DFT (r2SCAN) predicts that a neutral Ru vacancy (11-fold site) in ZrRu6P4 (space group P-6m2) (33-atom cell) has a density of states within about 0.4 eV of the Fermi level of 0.403 states/eV per atom.
DFT (r2SCAN) gives Na<sub>2</sub>RbCsSe<sub>2</sub> (space group P4mm) a volume of 32.4 Å³/atom.